DFT results

Calculations on rutile GeO2 (P42/mnm) with a 2.08% Mo fraction on the Ge sublattice (7.5×10²⁰ cm⁻³) (periodically repeated neutral dopants, lattice constants fixed at the undoped r2SCAN values, no SOC) with r²SCAN (remark: not checked against measurements) yield a calculated Ē(lowest majority-spin Mo d gap level) − E_VBM of 0.98 eV, a calculated bottom of the lowest majority-spin Mo d level in the gap (above the valence band edge) of 0.97 eV, a calculated lowest majority-spin Mo d defect level in the band gap, top relative to the VBM of 0.98 eV, a filling of the lowest majority-spin Mo d level in the gap of 100 % and a share on Mo of the lowest majority-spin Mo d level in the gap of 79 %.